DFT results

formula; space group; functional; remark; E_f [eV/atom]
Sr2CaRuO6; Fm-3m; WC; not the ground state; -2.22
Fe2CoNi; #160; MACE-MPA-0 (machine-learned potential); -; 0.05
Bi5Se8; #216; r2SCAN+D4+SOC; doubtful: it includes the strain energy of another functional's geometry; -0.21
HfTi4C5; #87; MACE-MPA-0 (machine-learned potential); -; -0.87
SrCu2AsSb; #129; HSE06 hybrid DFT; doubtful: it includes the strain energy of another functional's geometry; -0.56
Nb2Mo2S3Se5; Cm; r2SCAN+D3(BJ); -; -0.98
MnPd4Ni4; #139; HSE06 hybrid DFT; doubtful: it includes the strain energy of another functional's geometry; -0.27
BaSbAs2; C2/m; vdW-DF3-opt2; -; -0.65